DFT results

With r2SCAN, we obtain for YMgPt4 (F-43m) an orbital-resolved DOS at EF for Y 4d (eV⁻¹ per Y atom) of 0.23 and an orbital-resolved DOS at EF for Pt 5d (eV⁻¹ per Pt atom) of 0.33. Calculations on Hf5ZrZn4 (P4/mmm) with r2SCAN yield an imaginary dielectric function ε2 (interband only) at 0.5 eV of 42, an imaginary dielectric function ε2 (interband only) at 0.75 eV of 42, an imaginary dielectric function ε2 (interband only) at 1 eV of 40, an imaginary dielectric function ε2 (interband only) at 1.25 eV of 26, an imaginary dielectric function ε2 (interband only) at 1.5 eV of 25 and an imaginary dielectric function ε2 (interband only) at 2 eV of 25.